Simulation summary

## a-SiO2 terminated by OH at an areal density of 4.1 nm⁻², band of the umbrella of CH3 bonded to N (mixed with the antisymmetric deformation of CH3 bonded to Si; 2 modes per cell) at the reacting site before the step O-H* + O-SiMe2(NMe2)* → (O)2SiMe2* + HNMe2 (earlier: SiMe2(NMe2)2 binds at O-H and loses NMe2 as HNMe2), 1.5 nm² cell
r2SCAN+rVV10 results
remark: not checked against measurements; one small patch, and a learned potential made the glass
infrared intensity (per cell, field normal to the surface): 0.4 km/mol